Calculated properties

NaAgIn2Te4 (space group I-4), Cd on the Ag site, substitution level 1/4; DFT-LDA (remark: doubtful: it includes the strain energy of another functional's geometry); substitution energy: 0.11 eV
barium tungstate (space group C2/c), Ir on the W site, substitution level 1/4; HSE06 hybrid DFT; substitution energy: 8.55 eV
A15 V3Ir (space group Pm-3n), As substituting for Ir, 1 in 8; r2SCAN+SOC (remark: doubtful: it includes the strain energy of another functional's geometry); substitution energy: 0.64 eV
LuMn4Al8 (space group C2/m), Ni on the Al site (14-fold site), substitution level 1/16; HSE06 hybrid DFT; substitution energy: 0.84 eV
titanium aluminide (space group Pmma), Mo on the Ti site (next to 6 Al and 6 Ti), substitution level 1/16; PET-MAD-S 1.6 (machine-learned potential); substitution energy: 0.09 eV
V5Pd (space group C2/m), Nb on the vanadium site (site 2 of 3), substitution level 1/20; vdW-DF2 (remark: doubtful: it includes the strain energy of another functional's geometry); substitution energy: 0.28 eV
Ba2Pt4Ga3Sb (space group C222), Ag on the Pt site (site 1 of 3), substitution level 1/12; r2SCAN+SOC (remark: doubtful: it includes the strain energy of another functional's geometry); substitution energy: 1.00 eV
CdGePAs (space group C2), Al on the Ge site, substitution level 1/10; PET-OMAD-S (machine-learned potential); substitution energy: -0.60 eV